DFT results

AlAs₄GaHgSi (No. 113) was studied in HSE06, where its free path beyond which half of the heat is carried at 300 K by the Boltzmann equation in HSE06 equals 202.0 nm, its mean lattice thermal conductivity with one isotope of each element at 300 K by the Boltzmann equation in HSE06 equals 7.61 W/(m K), its share of the heat-carrying phonons' scattering that is by four-phonon collisions at 300 K by the Boltzmann equation in HSE06 equals 13.2 % and its share of the lattice thermal conductivity in HSE06 at 300 K that is left in grains of 50 nm equals 36 %.
Within Boltzmann equation in r2SCAN, the Ba-Sr-Sn compound BaSrSn (No. 216) (temperature: 300) is found to have a mean lattice thermal conductivity in r2SCAN at 300 K of 2.15 W/(m K), a lattice thermal conductivity in its worst direction at 300 K by the Boltzmann equation in r2SCAN of 2.15 W/(m K), a ratio of the best direction's lattice thermal conductivity to the worst's at 300 K by the Boltzmann equation in r2SCAN of 1.00, a mean width of the phonons, as a share of their frequency, at 300 K by the Boltzmann equation in r2SCAN of 2.70 % and a share of the lattice thermal conductivity that is tunnelling between modes at 300 K by the Boltzmann equation in r2SCAN of 3.00 %.